{"compound": "7 atomic planes of N-terminated cubic (rock-salt) TaN(111) sandwiched between two fcc Rh(111) electrodes", "system": "bottom-up layer order, 4:3:4 surface meshes in the common cell, largest strain 0.1%, in-plane misorientation of close-packed rows 30° between layers 1 and 2 and 30° between layers 2 and 3, crystal axes of the two leads aligned", "method": "r²SCAN", "remark": "an idealized interface; a layer is distorted or partly rebuilt", "net Bader charge per unit area of the lower Rh [e/nm²]": -5.1, "net sheet charge density of the TaN (Bader partitioning) [e/nm²]": 10.1, "areal Bader charge density of the top Rh [e/nm²]": -5.1}